Calculated properties

At the r2SCAN with HSE06 band edges level, NbGe2 on Si(111) shows a Schottky barrier to the conduction band of 0.536 eV and a Schottky barrier to the valence band of 0.583 eV. At the r2SCAN+rVV10 with HSE06 band edges level, the Bi2O3 (010) (bismite structure)/Ru (0001) interface shows a Schottky barrier to the conduction band of 1.18 eV.